Formula	Case	Theory	Remark	Result
otherwise hydrogen-terminated Si(110) surface	band of the antisymmetric Si-H stretch of SiH3 bonded to Ge (2 modes per cell) at the reacting site after the step Si2H6(g) → SiH3* + SiH3* (at two bonded surface atoms (bare Ge and bare Ge)), cell covering 1.3 square nanometres	r2SCAN+rVV10	not checked against measurements; this method's intensities are noisy on Si and Ge, and weak ones by twofold or more; the product may have lower forms	infrared intensity (per cell, field normal to the surface) 1.7 km/mol
amorphous SiO2 with 4.1 Si-CH3 per nm²	band of the symmetric C-H stretch of CH3 bonded to Si (6 modes per cell), cell covering 1.5 square nanometres	DFT (PBEsol)	not checked against measurements; one small patch, and a learned potential made the glass; rough, from few k-points	infrared intensity (per cell, summed over both in-plane directions) 10 km/mol
β-Si$_3$N$_4$(0001) with 6.0 NH$_2$/nm² and 6.0 NH/nm²	band of the bend of CH bonded to two C and Hf (mixed with the C-C stretch of CH bonded to two C and Hf; the highest in wavenumber of 5 such; 2 modes per cell) at the reacting site after the step N-H* + HfCp(NMe2)3 → N-Hf(C5H5)(NMe2)2* + HNMe2, cell covering 1.5 square nanometres	r2SCAN+rVV10	not checked against measurements; the product may have lower forms	infrared intensity (per cell, field normal to the surface) 0.6 km/mol